Calculated properties

Crystal; Space group; System; Method; Remark; net unpaired spin on all cadmium atoms combined [electrons]; net unpaired spin on all oxygen atoms combined [electrons]; net unpaired spin on all silicon atoms combined [electrons]
quartz (silicon(IV) oxide); P3_221; Cd(Si), q = +1, S = 3/2, approximately C1 symmetry; HSE; a lower, rearranged state exists; 0.00; 3.00; -0.01